Computed values

formula; symmetry; system; theory; remark; result
4H-SiC; P63mc, #186; S–vacancy defect pair (S_C–V_C), C_h–C_k site pair, M(q = +2) = 0 μ_B, M(q = +1) = 1 μ_B; HISS; this method missed its lab check; "ε(+2/+1) − Ev 1.82 eV; Ec − ε(+2/+1) 1.86 eV"
alpha-Al2O3; -; C–vacancy defect pair (C_Al–V_Al), ground-state configuration in each charge state; DD-r²SCAN; "the spin is unsure; not checked against measurements"; "ε(0/-1) − Ev 2.47 eV; pressure coefficient of the (0/-1) charge transition level with respect to the valence band edge 2 meV/GPa; pressure coefficient of the depth of the (0/-1) charge transition level below the conduction band edge 48 meV/GPa"
MgO; Fm-3m; Ga on Mg's site next to Li on Mg's site, in its lowest form at each charge; HSE06; not checked against measurements; "ε(+1/0) − Ev 0.04 eV; pressure coefficient of the (+1/0) charge transition level with respect to the valence band edge -9 meV/GPa; pressure coefficient of the depth of the (+1/0) charge transition level below the conduction band edge 73 meV/GPa"
Ag on Pd's site in free-standing monolayer PdS2 (pentagonal); -; -; r²SCAN+rVV10 + SOC; such values missed their lab check; "ε(+1/0) − Ev -0.05 eV; Ec − ε(+1/0) 1.46 eV; vacuum-referenced (+1/0) charge transition level -5.79 eV; ε(0/-1) − Ev 1.40 eV; Ec − ε(0/-1) 0.01 eV; vacuum-referenced (0/-1) charge transition level -4.35 eV"
zinc blende GaSb; F-43m, #216; Bi dopant on a Ga site (Bi_Ga); G0W0@r²SCAN + r²SCAN+rVV10 relaxation energies; "an unsure finite-size correction; spin-orbit coupling matters here, and is left out; not converged with the cell's size; not checked against measurements"; ε(+1/0) − Ev 0.50 eV
As2Se3; C2/m, #12; Ta interstitial (Ta_i); G0W0@r²SCAN + r²SCAN+rVV10 relaxation energies; "a lower state may be missing; the guest may have taken a host atom's site; spin-orbit coupling matters here, and is left out; less sure for a partly filled d or f shell; a charge may not be stable; not converged with the cell's size; not checked against measurements"; ε(+4/+3) − Ev 0.01 eV
zinc blende GaAs; -; O–H defect pair (O_As–H_i), total magnetization (μB): 1 for q = +1, 0 for q = 0, metastable minimum for q = 0; HSE06; "one charge is never the lowest (negative U); it has rearranged away from the named sites"; "ε(+1/0) − Ev 0.48 eV; Ec − ε(+1/0) 0.87 eV"
alpha-quartz SiO2; -; Zr–Li defect pair (Zr_Si–Li_i), ground-state configuration in each charge state; DD-r²SCAN; not checked against measurements; "ε(+1/0) − Ev 7.75 eV; pressure coefficient of the (+1/0) charge transition level with respect to the valence band edge 134 meV/GPa; pressure coefficient of the depth of the (+1/0) charge transition level below the conduction band edge -5 meV/GPa"
zircon-type ZrSiO4; -; N dopant on an O site (N_O), total magnetization (μB): 0 for q = +5, 1 for q = +4, metastable minimum for q = +4; r²SCAN; "it has rearranged away from the named sites; the same atoms are lower as another defect; an unsure charge correction; this method missed its lab check"; "ε(+5/+4) − Ev 1.41 eV; Ec − ε(+5/+4) 3.82 eV"
HfZrO4; Pc, #7; Ti dopant on a Hf site (Ti_Hf), spin state with total moment 0 μB for defect charge 0 and 1 μB for defect charge -1; HSE06; -; "ε(0/-1) − Ev 3.70 eV; Ec − ε(0/-1) 1.91 eV"
Si2CN4; Aea2; Ru on Si's site; DD-RSH-CAM; less sure for a partly filled d or f shell; "ε(+1/0) − Ev 1.79 eV; Ec − ε(+1/0) 5.67 eV; ε(0/-1) − Ev 3.32 eV; Ec − ε(0/-1) 4.14 eV"
β-Ga2O3; -; Sr dopant on a Ga site (Sr_Ga), 6-coordinate Ga site, mean Ga–O bond length 2.00 Å, spin-only moments 1 μB (charge +2) and 2 μB (charge +1); DD-r²SCAN; "the same atoms are lower as another defect; the spin is unsure; may be a broken-symmetry spin state"; "ε(+2/+1) − Ev 0.92 eV; Ec − ε(+2/+1) 4.62 eV"
Al2SbAs; P-4m2, #115; F interstitial (F_i), alloy with an ordered atomic arrangement; HSE06; "not converged with the cell's size; a lower state may be missing; spin-orbit coupling matters here, and is left out; a charge may not be stable; this method missed its lab check"; "ε(+1/0) − Ev 0.17 eV; Ec − ε(+1/0) 1.17 eV; ε(0/-1) − Ev 0.26 eV; Ec − ε(0/-1) 1.08 eV"
CuAu-ordered GaAlAs2; -; Mn interstitial (Mn_i), alloy with an ordered atomic arrangement; DD-RSH-CAM; "a lower state may be missing; a less sure level; may be too deep; less sure for a partly filled d or f shell; this method missed its lab check"; "ε(+1/0) − Ev 1.97 eV; Ec − ε(+1/0) 0.05 eV"
one additional Mg atom in an H-free amorphous SiOC network with 9% C; -; mean of per-cell minimum-energy sites; PBEsol on r²SCAN geometries; "not checked against measurements; the glass is a bond-switching model; a charge between them is left out, as it didn't stay on the guest"; ε(+2/0) − Ev 2.23 eV
F/2H-WSe2 (adatom on a free-standing monolayer, εxx = εyy = +4%); -; -; HSE06; "the same atoms are lower as another defect; such values missed their lab check"; "ε(+1/0) − Ev 0.46 eV; Ec − ε(+1/0) 1.03 eV; vacuum-referenced (+1/0) charge transition level -5.13 eV"
alpha-quartz GeO2; P3121; Hf on Ge's site next to a vacancy of Ge, in its lowest form at each charge; r²SCAN; not checked against measurements; ε(0/-1) − Ev 2.02 eV
orthorhombic Sb2Se3; -; Pt dopant on a Sb site (Pt_Sb), 4c Wyckoff site, 6 Se neighbors, mean distance 2.95 Å; HSE06; "spin-orbit coupling matters here, and is left out; less sure for a partly filled d or f shell"; "ε(+3/-1) − Ev 0.34 eV; Ec − ε(+3/-1) 1.10 eV"
Ru on Se's site in free-standing monolayer 2H-MoSe2; -; -; rev-vdW-DF2; such values missed their lab check; "ε(+1/0) − Ev 0.16 eV; Ec − ε(+1/0) 1.33 eV; vacuum-referenced (+1/0) charge transition level -5.37 eV; ε(0/-1) − Ev 1.06 eV; Ec − ε(0/-1) 0.43 eV; vacuum-referenced (0/-1) charge transition level -4.47 eV"
isolated Ni atom dissolved in a-SiOₓ of composition x = 1.5; -; mean of per-cell minimum-energy sites; r²SCAN+rVV10 on r²SCAN geometries; "not checked against measurements; the glass is a bond-switching model"; "ε(+1/0) − Ev 0.43 eV; ε(0/-1) − Ev 2.48 eV"
orthorhombic SrBi2Ta2O9; Cmc21, #36; Ce dopant on a Ta site (Ce_Ta); HSE06; "less sure for a partly filled d or f shell; the host's gap is unsure; not checked against measurements"; "ε(+1/-1) − Ev 1.11 eV; Ec − ε(+1/-1) 2.65 eV"
wurtzite BeO; P63mc; Fe on Be's site; DD-RSH-CAM; "less sure for a partly filled d or f shell; the carriers may be the host's own; a charge may not be stable; the host's gap may be too wide; this method missed its lab check"; "ε(+3/+1) − Ev 0.81 eV; Ec − ε(+3/+1) 10.85 eV"
MgZn3Se4; P-43m; Sb on Mg's site, an ordered alloy; DD-RSH-CAM; -; "ε(+3/+2) − Ev 0.54 eV; Ec − ε(+3/+2) 2.83 eV; ε(+2/+1) − Ev 0.97 eV; Ec − ε(+2/+1) 2.40 eV; ε(+1/0) − Ev 2.40 eV; Ec − ε(+1/0) 0.97 eV"
iron atom replacing platinum in a free-standing 1T-PtS2 monolayer; -; -; dielectric-dependent range-separated hybrid r²SCAN; such values missed their lab check; "ε(+1/0) − Ev 0.46 eV; Ec − ε(+1/0) 2.70 eV; vacuum-referenced (+1/0) charge transition level -6.81 eV; ε(0/-1) − Ev 1.98 eV; Ec − ε(0/-1) 1.18 eV; vacuum-referenced (0/-1) charge transition level -5.29 eV"